First-principles data

When orthorhombic AuIn4 (110) in Ccce (film 8.6 angstroms in thickness) is calculated with DFT-PBEsol, the D(E) averaged from about 0.2 eV below to about 0.2 eV above EF is 0.411 states/eV per atom.